Simulation summary

La2Ni4GaSi in P-3m1 by r2SCAN meta-GGA => interband ε2 (0.5 eV) 59, interband ε2 (0.75 eV) 31, interband ε2 (1 eV) 21, interband ε2 (1.25 eV) 16, interband ε2 (1.5 eV) 19, interband ε2 (2 eV) 14
Al2Np in Fd-3m by r2SCAN meta-GGA => interband ε2 (0.5 eV) 64, interband ε2 (0.75 eV) 58, interband ε2 (1 eV) 51, interband ε2 (1.25 eV) 46, interband ε2 (1.5 eV) 38, interband ε2 (2 eV) 23
BiZnIr in I4/mmm by r2SCAN meta-GGA => interband ε2 (0.5 eV) 71, interband ε2 (0.75 eV) 48, interband ε2 (1 eV) 39, interband ε2 (1.25 eV) 36, interband ε2 (1.5 eV) 28, interband ε2 (2 eV) 27
Sr2Pt3Al4Si in P-4m2 by r2SCAN meta-GGA => interband ε2 (0.5 eV) 74, interband ε2 (0.75 eV) 35, interband ε2 (1 eV) 32, interband ε2 (1.25 eV) 27, interband ε2 (1.5 eV) 19, interband ε2 (2 eV) 20
BiGa5In5 in P-6m2 by r2SCAN meta-GGA => interband ε2 (0.5 eV) 149, interband ε2 (0.75 eV) 98, interband ε2 (1 eV) 91, interband ε2 (1.25 eV) 65, interband ε2 (1.5 eV) 54, interband ε2 (2 eV) 27
PdNi2 in Fd-3m by r2SCAN meta-GGA => interband ε2 (0.5 eV) 119, interband ε2 (0.75 eV) 52, interband ε2 (1 eV) 33, interband ε2 (1.25 eV) 36, interband ε2 (1.5 eV) 27, interband ε2 (2 eV) 23
VNb4B6 in Cmmm by r2SCAN meta-GGA => interband ε2 (3 eV) 15, interband ε2 (5 eV) 13
Sr2Ag6Ga3 in R-3c by r2SCAN meta-GGA => interband ε2 (0.5 eV) 57, interband ε2 (0.75 eV) 54, interband ε2 (1 eV) 55, interband ε2 (1.25 eV) 41, interband ε2 (1.5 eV) 30, interband ε2 (2 eV) 20
In4NaRb in P6/mmm by r2SCAN meta-GGA => interband ε2 (0.5 eV) 7.2, interband ε2 (0.75 eV) 13, interband ε2 (1 eV) 15, interband ε2 (1.25 eV) 16, interband ε2 (1.5 eV) 14, interband ε2 (2 eV) 34
PtIr3 in R-3m by r2SCAN meta-GGA => interband ε2 (0.5 eV) 251, interband ε2 (0.75 eV) 136, interband ε2 (1 eV) 60, interband ε2 (1.25 eV) 45, interband ε2 (1.5 eV) 34, interband ε2 (2 eV) 30
LaPd3Ga4 in P4/mmm by r2SCAN meta-GGA => interband ε2 (0.5 eV) 76, interband ε2 (0.75 eV) 38, interband ε2 (1 eV) 31, interband ε2 (1.25 eV) 30, interband ε2 (1.5 eV) 23, interband ε2 (2 eV) 12
In2MgAgTe4 in Fmm2 by r²SCAN+rVV10 => interband ε2 (0.5 eV) 0.00, interband ε2 (0.75 eV) 0.01, interband ε2 (1 eV) 0.01, interband ε2 (1.25 eV) 0.05, interband ε2 (1.5 eV) 0.70, interband ε2 (2 eV) 3.1